Hf0.5Zr0.5O2:Ge (Pca2₁, Ge on 6.25% of cation sites), (001) film at -2% biaxial strain, one quasi-random Hf15Zr15Ge2O64 cell, lowest unconstrained path found for polarization reversal in 32 formula units by r²SCAN+rVV10 => transition-state cell volume normalized per cation site 32.60 Å3, computed band gap (at the transition state) 4.5 eV
AlN, layered hexagonal, buckling suppressed by constraint, Lu dopant on 8.33% of cation sites, clamped to the wurtzite phase's (0001) plane at -2% biaxial strain, one quasi-random Al44Lu4N48 cell by r²SCAN+rVV10 => volume per cation 19.08 Å3, axial ratio c/a 1.488, average biaxial film stress σf (compressive negative) -47.2 GPa
wurtzite-type Al0.83Sc0.17N with gallium substituted on 50% of the cation sites, stress-free, one quasi-random Ga24Al16Sc8N48 cell, uniform polarization reversal through the layered hexagonal structure by r²SCAN+rVV10 => transition-state cell volume normalized per cation site 21.86 Å3, c/a at the transition state 1.318, computed band gap (at the transition state) 2.5 eV
wurtzite-type Al0.75Sc0.25N with gallium substituted on 16.7% of the cation sites, (0001) film at -1% biaxial strain, one quasi-random Al28Sc12Ga8N48 cell, lowest unconstrained path found for polarization reversal in 48 formula units by r²SCAN+rVV10 => transition-state cell volume normalized per cation site 22.96 Å3, c/a at the transition state 1.625, computed band gap (at the transition state) 3.4 eV